Buckingham (force field) run on rutile TiO2, uniaxial [001] strain of +1% finished: lowest zone-centre optic mode frequency (negative when imaginary) = 144.0 1/cm
PBEsol run on purple plague (AuAl2) (Fm-3m, no. 225), uniaxial [001] strain of +0.75% finished: lowest zone-centre optic mode frequency (negative when imaginary) = 227.9 1/cm